α-quartz silicon dioxide, complex formed by a H interstitial and Si-site As, charge -1, spin 1/2, about C1 symmetry, nucleus: Si with 4 O at 1.60 to 1.63 Å, 3.04 Å from the atom with the most spin
functional: PBEsol on HSE06 geometries
remark: this charge is never the stable one; the isotropic part lacks core polarization
²⁹Si Fermi contact term: -12.8 MHz
axial spin-dipolar term b of the ²⁹Si A-tensor (A∥ = a_iso + 2b): -1.15 MHz

silicon, complex formed by a N interstitial and a C interstitial, charge 0, spin 1/2, about Cs symmetry, nucleus: Si with 4 Si at 2.33 to 2.36 Å, 5.14 Å from the atom with the most spin, mean of 2 alike
functional: PBEsol on HSE06 geometries
remark: the isotropic part lacks core polarization
²⁹Si Fermi contact term: -14.8 MHz
axial spin-dipolar term b of the ²⁹Si A-tensor (A∥ = a_iso + 2b): -1.76 MHz

beta-silicon nitride, N self-interstitial, charge -2, spin 1/2, about C1 symmetry, nucleus: Si with 4 N at 1.70 to 1.76 Å, 2.89 Å from the atom with the most spin
functional: PBEsol on HSE06 geometries
remark: this charge is never the stable one; the isotropic part lacks core polarization
²⁹Si Fermi contact term: 3.01 MHz
axial spin-dipolar term b of the ²⁹Si A-tensor (A∥ = a_iso + 2b): -0.57 MHz

4H-silicon carbide, complex formed by C-site B and C-site B, 4H polytype, charge -1, spin 1/2, on the quasi-cubic site of C and the quasi-cubic site of C, about Cs symmetry, nucleus: Si with 3 C at 1.89 to 1.91 Å and 1 B at 1.92 Å, 1.92 Å from the atom with the most spin, mean of 2 alike
functional: DD-PBE0 on HSE06 geometries
remark: the isotropic part lacks core polarization
²⁹Si Fermi contact term: 13.3 MHz
axial spin-dipolar term b of the ²⁹Si A-tensor (A∥ = a_iso + 2b): 0.32 MHz